First-principles data

RPBE gives a single pseudomorphic atomic layer of Co on Cu(100) (remark: the added element's arrangement is assumed) an electron work function of 4.54 eV.